Simulation summary

Within r2SCAN+rVV10, Lu-doped wurtzite AlN with Lu on 8.33% of cation sites ((0001) film, equibiaxial strain -2%, one SQS realization, cell contents Al₄₄Lu₄N₄₈) is found to have a density ρ of 4.208 g/cm^3, an effective polar phonon frequency (⊥ c) of 680 cm⁻¹ and an effective polar phonon frequency along c of 613 cm⁻¹.

Within rev-vdW-DF2, solid Zn(hmds)2 (molecular solid, space group: P21/c, formula units per primitive cell: 4) is found to have a density ρ of 1.176 g/cm^3, a lattice constant along the unique axis of 16.998 angstrom and a lowest zone-centre optical phonon wavenumber of 19 cm⁻¹.

Within r2SCAN+rVV10, t-phase HfO₂ (P42/nmc) with 3.12% Mg (cation-site basis) and 1.56% compensating O vacancies (O-site basis) (0% biaxial strain relative to the polar phase's (111) plane, lowest-energy orientation for this phase, one Hf₃₁MgO₆₃ SQS cell) (remark: the tetragonal cell is distorted, and is tetragonal only on average) is found to have a density ρ of 10.305 g/cm^3 and an effective frequency of the polar phonons of 248 cm⁻¹.

Mg and Ti co-doped wurtzite AlN (8.33% and 8.33% of cation sites, respectively) ((0001) film, equibiaxial strain -2%, one SQS realization, cell contents Al₄₀Mg₄Ti₄N₄₈) was studied in r2SCAN+rVV10, where its density ρ equals 3.394 g/cm^3, its effective polar phonon frequency (⊥ c) equals 678 cm⁻¹ and its effective polar phonon frequency along c equals 600 cm⁻¹.

Within r2SCAN+rVV10, vacancy-compensated Ba-doped Pca2₁ ZrO₂, Ba on 6.25% of cation sites and vacancies on 3.12% of O sites ((111) film, equibiaxial strain 0%, one SQS realization, cell contents Zr₃₀Ba₂O₆₂) is found to have a density ρ of 6.017 g/cm^3 and an effective frequency of the polar phonons of 292 cm⁻¹.

Within r2SCAN+rVV10, Ta,N-codoped monoclinic Hf₀.₅Zr₀.₅O₂ (P21/c) with Ta on 3.12% of cation sites and N on 1.56% of anion sites (stress-free, Zr₁₆Hf₁₅TaO₆₃N SQS supercell, one configuration) is found to have a density ρ of 8.005 g/cm^3 and an effective frequency of the polar phonons of 350 cm⁻¹.

Ca and Hf co-doped wurtzite AlN (16.7% and 16.7% of cation sites, respectively) ((0001) film, equibiaxial strain +3%, one SQS realization, cell contents Al₃₂Ca₈Hf₈N₄₈) was studied in r2SCAN+rVV10, where its density ρ equals 4.575 g/cm^3, its effective polar phonon frequency (⊥ c) equals 529 cm⁻¹ and its effective polar phonon frequency along c equals 452 cm⁻¹.

amorphous Ir₆₅C₃₅ (a-Ir₆₅C₃₅) (melt-and-quench method) was studied in PBEsol (remark: some light atoms bonded to each other; a learned potential made the glass), where its density (ρ) equals 16.7 g/cm^3.

Al randomly substituted for Ir in IrAl [Pm-3m, cubic] (6% of Ir sites, equivalent to 2.8 per 100 total lattice sites) was studied in PBEsol, where its density ρ equals 12.9 g/cm^3 and its volume dilatation referred to a perfect lattice of as many sites (uncertain by no less than 0.5 percentage points) equals 0.7 %.

wurtzite AlN:Mg (6.25% of cation sites) with compensating N vacancies (2.08% of N sites) (stress-free, Al₄₅Mg₃N₄₇ SQS supercell, one configuration) was studied in r2SCAN+rVV10, where its density ρ equals 3.183 g/cm^3, its effective polar phonon frequency (⊥ c) equals 658 cm⁻¹ and its effective polar phonon frequency along c equals 603 cm⁻¹.

Gd-doped wurtzite Al₀.₇₅Sc₀.₂₅N with Gd on 12.5% of cation sites (stress-free, Al₃₀Sc₁₂Gd₆N₄₈ SQS supercell, one configuration) was studied in r2SCAN+rVV10, where its density ρ equals 4.241 g/cm^3, its effective polar phonon frequency (⊥ c) equals 569 cm⁻¹ and its effective polar phonon frequency along c equals 453 cm⁻¹.

Within r2SCAN+rVV10, wurtzite AlN doped with In (8.33% of all cation sites), with the dopants filling adjacent c-planes in sequence (relaxed lattice, Al₄₄In₄N₄₈ simulation cell) is found to have a density ρ of 3.731 g/cm^3, an effective polar phonon frequency (⊥ c) of 651 cm⁻¹ and an effective polar phonon frequency along c of 609 cm⁻¹.

Within r2SCAN+rVV10, tetragonal (P42/nmc) Hf0.5Zr0.5O2 with Y on 12.5% of the cation sites and compensating vacancies on 3.12% of the O sites (clamped to the polar phase's (001) plane at +2% biaxial strain, in its own lowest orientation, one quasi-random Hf14Zr14Y4O62 cell) (remark: the tetragonal cell is distorted, and is tetragonal only on average) is found to have a density ρ of 7.557 g/cm^3 and an effective frequency of the polar phonons of 247 cm⁻¹.

Randomly placed Al atoms on W sites in W2N [I41/amd] (3.1 per 100 lattice sites, or 5% of the W sites) was studied in PBEsol, where its density ρ equals 17.2 g/cm^3 and its volume dilatation referred to a perfect lattice of as many sites (uncertain by no less than 0.5 percentage points) equals -0.3 %.

Y-doped wurtzite Al₀.₇₅Sc₀.₂₅N with Y on 16.7% of cation sites ((0001) film, equibiaxial strain +2%, one SQS realization, cell contents Al₂₈Sc₁₂Y₈N₄₈) was studied in r2SCAN+rVV10, where its density ρ equals 3.721 g/cm^3, its effective polar phonon frequency (⊥ c) equals 541 cm⁻¹ and its effective polar phonon frequency along c equals 415 cm⁻¹.

t-phase ZrO₂ (P42/nmc) with 6.25% La (cation-site basis) and 1.56% compensating O vacancies (O-site basis) (stress-free, Zr₃₀La₂O₆₃ SQS supercell, one configuration) was studied in r2SCAN+rVV10, where its density ρ equals 6.098 g/cm^3 and its effective frequency of the polar phonons equals 187 cm⁻¹.

the monoclinic polymorph of HfO₂ (space group P21/c) (lattice-matched to the polar phase's (011) plane under +3% biaxial strain, in its own preferred orientation by energy) was studied in r2SCAN+rVV10, where its density ρ equals 10.570 g/cm^3 and its effective frequency of the polar phonons equals 332 cm⁻¹.

Within r2SCAN+rVV10, wurtzite Al0.75Sc0.25N with Zn on 2.08% of the cation sites and O on 2.08% of the anion sites (stress-free, one quasi-random Al35Sc12ZnN47O cell) is found to have a density ρ of 3.421 g/cm^3, an effective polar phonon frequency (⊥ c) of 619 cm⁻¹ and an effective polar phonon frequency along c of 514 cm⁻¹.

Within r2SCAN+rVV10, polar orthorhombic (Pca21) Hf0.5Zr0.5O2 with Ga on 12.5% of the cation sites and Ta on 12.5% of the cation sites (stress-free, one quasi-random Hf12Zr12Ga4Ta4O64 cell) is found to have a density ρ of 8.289 g/cm^3 and an effective frequency of the polar phonons of 288 cm⁻¹.

Zn and Si co-doped wurtzite Al₀.₇₅Sc₀.₂₅N (8.33% and 8.33% of cation sites, respectively) (stress-free, Al₂₈Sc₁₂Si₄Zn₄N₄₈ SQS supercell, one configuration) was studied in r2SCAN+rVV10, where its density ρ equals 3.610 g/cm^3, its effective polar phonon frequency (⊥ c) equals 606 cm⁻¹ and its effective polar phonon frequency along c equals 500 cm⁻¹.

W randomly substituted for Al in Al₅W [P6₃22, hexagonal] (8% of Al sites, equivalent to 6.2 per 100 total lattice sites) was studied in PBEsol, where its density ρ equals 6.90 g/cm^3 and its volume dilatation referred to a perfect lattice of as many sites (uncertain by no less than 0.5 percentage points) equals 0.1 %.

Within r2SCAN+rVV10, the P21/c monoclinic phase of Hf₀.₅Zr₀.₅O₂ with Sb dopants at 18.8% of cation sites and charge-neutralizing O vacancies at 4.69% of sites (stress-free, Hf₁₃Zr₁₃Sb₆O₆₁ SQS supercell, one configuration) is found to have a density ρ of 7.543 g/cm^3 and an effective frequency of the polar phonons of 311 cm⁻¹.

Within rev-vdW-DF2, solid Ga(MeCN)Cl3 (molecular crystal, space group P21/c) is found to have a density ρ of 1.969 g/cm^3, a lattice constant along the unique axis of 9.130 angstrom and a lowest zone-centre optical phonon wavenumber of 14 cm⁻¹.

solid Os(C6H8)(C6H6) (C6H8 has SMILES C1=CCCC=C1) (molecular crystal, space group P212121, 4 formula units per primitive cell, hypothetical packing copied from the Ru analogue) was studied in rev-vdW-DF2, where its density ρ equals 2.506 g/cm^3, its length of the shortest crystallographic axis equals 5.883 angstrom, its length of the second-longest crystallographic axis equals 7.939 angstrom and its maximum cell length equals 19.773 angstrom.